Simulation summary

| Crystal | Space group | Case | Method | Remark | Result |
|---|---|---|---|---|---|
| Hf₂TiTe₆ | P-3m1 | neutral vacancy on the Ti sublattice, supercell size: 36 atoms | DFT (LDA) | doubtful: the average over energy may be far from the value at the Fermi level itself, and can even change the other way | density of states within about 0.4 eV of the Fermi level 0.363 states/eV per atom |
| Hf₄ZnC₂Sb | P-6m2 | substitutional Ta impurity at the Hf site (site 1 of 2), substitution level 1/16 | AM05 | - | density of states within about 0.4 eV of the Fermi level 0.474 states/eV per atom |
| ordered HgS₀.₅Se₀.₅ | I-42d | - | Stillinger-Weber (force field) | - | lowest optical phonon at the zone centre (negative if imaginary) 67.39 cm⁻¹ |
| HfZr2S6 | R-3 | Nb substituting for Hf, 1 in 4 | rVV10 | doubtful | substitution energy 2.1 eV |